First-principles data

1. ThCo2Si2 (100) [I4/mmm, No. 139], film 4.0 angstroms in thickness: r2SCAN meta-GGA net magnetization 0.00 μB/atom
2. PdAu2 (001) [I4/mmm, No. 139], film 18.1 angstroms in thickness: WC work function φ 5.25 eV
3. Hf6Ni16Ge7 [Fm-3m, No. 225], arsenic substitutional on germanium (As_Ge) (site 2 of 2), site fraction 1/7: SevenNet-0 (machine-learned potential) substitution energy 0.23 eV
4. ordered Ga0.75Al0.25As [Cm, No. 8], germanium substitutional on aluminum (Ge_Al) (site 1 of 2), site fraction 1/4: PET-OMAD-S (machine-learned potential) substitution energy 0.99 eV
5. BN [Fmm2, No. 42], neutral missing boron atom (v_B), +0.75% biaxial strain in the (010) plane, 24-atom supercell: rev-vdW-DF2 mean outward NN displacement Δr around the defect 0.098 angstrom, maximum displacement of a host atom from its unrelaxed position 0.109 angstrom
6. BeGeAsP [I212121]: DFT (PBEsol) directionally averaged hole effective mass (harmonic mean) 0.203 mₑ, modulus of rigidity (Hill average) 58.31 GPa, Young's modulus (Voigt–Reuss–Hill average) 141.7 GPa, maximum phonon frequency at Γ (simulation cell) 583.4 cm-1, ν_VRH 0.215, polycrystalline longitudinal elastic wave velocity v_l 6.178 km/s
7. LaYS3 (11-20) [P3m1, No. 156], film 4.5 angstroms in thickness: DFT (PBEsol) average nearest-neighbor distance ⟨d_NN⟩ 2.624 angstrom, film thickness t from the outermost nuclear positions 3.080 angstrom, shortest interatomic distance d_min 2.568 angstrom
8. W2MoGeSi5 [Cm, No. 8]: DFT (PBEsol) theoretical bandgap energy 0.00 eV
9. ordered Hf0.75Zr0.25C [Pmmm, No. 47], scandium substitutional on zirconium (Sc_Zr), site fraction 1/4: PET-MAD-S 1.6 (machine-learned potential) substitution energy 0.84 eV
10. ordered Si1.5Ge0.5C (100) [I-4m2, No. 119], film 6.5 angstroms in thickness: DFT (PBE) work function φ 4.64 eV
11. chalcopyrite BeSiN2 (110), film 8.6 angstroms in thickness: rSCAN ionization potential 6.51 eV
12. AgBiS2 [R-3m, No. 166]: DFT-LDA theoretical E_LUMO − E_HOMO 0.177 eV
13. AsSbSeTe2 [R3m, No. 160], ultrathin sheet, 3-layer stack: PBE+D3(BJ) energy of cleavage 0.47 J m-2
14. MgCl2 [Pmma, No. 51], ultrathin sheet, 2-layer stack: DFT-LDA theoretical minimum direct band gap 4.182 eV [experiment: bulk MgCl2 (R-3m): band gap 9.2 eV]
15. Ni3Ru5Ge2Si2 [Pm, No. 6]: DFT-LDA (remark: doubtful: it includes the strain energy of another functional's geometry) formation energy per atom -0.30 eV atom⁻¹
16. TaWSSe3 [P3m1, No. 156], niobium substitutional on tungsten (Nb_W), Nb doping level: 11.1%: PBE+D3(BJ) unit cell dimension a 3.329 angstrom, c-axis lattice parameter 12.51 angstrom, ⟨d⟩ from the doped site to its 6 NNs 2.532 angstrom, per-atom volume change ΔV/V_0 0.291 %
17. LiAlO2 [P41212], (001) surface, 6.3 Å film: PBE+D3 electron affinity (EA) 2.56 eV
18. ordered MoS0.25Se1.75 [P3m1, No. 156], neutral selenium-on-molybdenum antisite (Se_Mo) (site 4 of 4), supercell size: 36 atoms, reference: pure elements: MACE-MPA-0+D3(BJ) (machine-learned potential) ΔE_f 4.15 eV
19. HfTa2C3 [Immm, No. 71]: PET-OMat-S (machine-learned potential) frequency of the lowest Γ-point optical mode (negative values denote imaginary frequencies) 120.5 cm-1
20. AgPt3Au2 [C2, No. 5]: r2SCAN meta-GGA formation energy per atom 0.02 eV atom⁻¹
21. PdSn (010) [Pnma, No. 62], film 7.9 angstroms in thickness: DFT-LDA (remark: doubtful: it includes the strain energy of another functional's geometry) γ_surf 1.32 J m-2
22. LiPt3CdZn3 [P-4m2, No. 115], neutral missing zinc atom (v_Zn) (next to 4 Cd, 4 Pt and 4 Zn), supercell size: 32 atoms: r2SCAN+SOC density of states N(E) averaged over approximately E_F ± 0.4 eV 0.327 states/eV per atom
23. InGaAl2O6 [R3, No. 146], germanium substitutional on aluminum (Ge_Al) (site 2 of 2), site fraction 1/8: DFT-LDA theoretical largest gap near E_F 2.331 eV, theoretical E_LUMO − E_HOMO 0.000 eV
24. HgBa2CuO4 [P4/mmm], Sb substituting for Hg, 1 in 4: r2SCAN meta-GGA (remark: doubtful: it includes the strain energy of another functional's geometry) substitution energy -0.51 eV
25. Mg2AsI [P3m1, No. 156], gold substitutional on magnesium (Au_Mg) (3-fold site), -0.75% biaxial strain in the (0001) plane (indexed on the ordered cell), 1 in 18: PET-MAD-S 1.6 (machine-learned potential) substitution energy 2.02 eV
26. ZnO [F-43m], (110) surface, 4.9 Å film: DFT (PBE) average nearest-neighbor distance ⟨d_NN⟩ 1.914 angstrom, film thickness t from the outermost nuclear positions 3.277 angstrom, shortest interatomic distance d_min 1.876 angstrom
27. CuGa2SiN4 [P-6m2, No. 187], neutral missing nitrogen atom (v_N) (next to 3 Cu), supercell size: 32 atoms, reference: pure elements: PBE+D3 (remark: doubtful: it includes the strain energy of another functional's geometry) ΔE_f -1.01 eV
28. GeSi9 [Cm], P substituting for Si (site 6 of 9), 1 in 27: GFN1-xTB (tight binding) theoretical largest gap near E_F 0.532 eV, theoretical E_LUMO − E_HOMO 0.000 eV
29. NbNiAl2 (100) [I-4m2, No. 119], film 3.8 angstroms in thickness: DFT (PBEsol) (remark: doubtful: it includes the strain energy of another functional's geometry) γ_surf 1.91 J m-2
30. K2PdO2 [Immm]: DFT (PBEsol) atomic volume 16.8 Å3/atom
31. MgTaNbO6 [P-421m], neutral Mg-on-Ta antisite, 36-atom cell: DFT (PBEsol) mean outward NN displacement Δr around the defect 0.071 angstrom, maximum displacement of a host atom from its unrelaxed position 0.163 angstrom
32. WGeSi [Fmm2, No. 42], neutral germanium-on-silicon antisite (Ge_Si) (next to 3 Ge, 2 Si and 5 W), supercell size: 27 atoms, reference: pure elements: DFT (PBE) ΔE_f 0.57 eV